Simulation summary

With r2SCAN+U, we obtain for monoclinic FeO (iron(II) oxide) (C2/m, no. 12) a magnetization of 0.00 T and an energy gain of the FM state over the most stable alternative spin configuration of -37.7 meV per magnetic atom.

With r2SCAN+U, we obtain for tetragonal Rb$_{2}$KCoF$_{6}$ (P4/m, no. 83) (remark: the magnetic order is undecided) a magnetization of 0.00 T and an energy gain of the FM state over the most stable alternative spin configuration of 0.0 meV per magnetic atom.

With r2SCAN+U, we obtain for VF3 (I4/mcm) a magnetization of 0.42 T and an energy gain of the FM state over the most stable alternative spin configuration of 1 meV per magnetic atom.

With hybrid DFT (HSE06), we obtain for cubic Ba$_{2}$TaMoO$_{6}$ (Fm$\bar{3}$m, no. 225) a magnetization of 0.00 T.

Calculations on cubic Ba$_{2}$CrVO$_{6}$ (Fm$\bar{3}$m, no. 225) with DFT (r2SCAN) yield a magnetization of 0.00 T.

With r2SCAN+U, we obtain for monoclinic Co$_{5}$O$_{6}$ (C2/m, no. 12) a magnetization of 0.10 T.

With r2SCAN+rVV10, we obtain for NaTi2VSe4 (P-3m1) a magnetization of 0.00 T.

With DFT (r2SCAN), we obtain for monoclinic Pb$_{2}$TiTcO$_{6}$ (C2/m, no. 12) a magnetization of 0.00 T and an energy gain of the FM state over the most stable alternative spin configuration of -89 meV per magnetic atom.